1. Cs2TiO3 [Cmce], temperature: 300: r²SCAN lattice contribution to the c-axis thermal conductivity at room temperature from Boltzmann transport theory at the r2SCAN level 0.70 W m⁻¹ K⁻¹
2. KLuMo2O8 [Pbcn], (010) surface: r²SCAN specific surface energy 0.25 J/m^2
3. calcium silver nitride (Ca₂AgN) [Cmcm]: r²SCAN net magnetization 0.00 Bohr magnetons per atom
4. molybdenum sulfide (MoS₂) [P-6m2]: HSE computed VBM–CBM gap 1.76 eV
5. Sc₃AsSeS [P3m1]: r2SCAN+rVV10 volume 19.3 Å³/atom
6. TiW4 [R-3m]: r²SCAN middle principal plasma frequency normalised by the highest 1, solar absorptance αs (flat surface) 37 %, light transmittance τv of a layer of thickness 10 nm under daylight illumination 18 %, negative of the ratio of the real to the imaginary part of the permittivity at 633 nm 0.06, optical reflectivity at a wavelength of 633 nm 59 %, difference in %R between polarizations (λ = 633 nm) 0 points
7. vanadium phosphide (V₄P₇) [P-4m2]: r²SCAN compression modulus 150 GPa
8. Be₂GeSiN₄ [P2₁]: r²SCAN net magnetization 0.00 Bohr magnetons per atom